crystal & space group & case & method & remark & result \\
\hline
PtNiAl$_{3}$ & P3m1 & - & SevenNet-0 (machine-learned potential) & - & lowest ω$_{opt}$(Γ) (< 0 if imaginary) 109.9 cm^-1 \\
BaClBr & P4/nmm & (1 0 0) face, 12.3 Å slab & rev-vdW-DF2 & doubtful: it includes the strain energy of another functional's geometry & E$_{surf}$ 0.3 J/m2 \\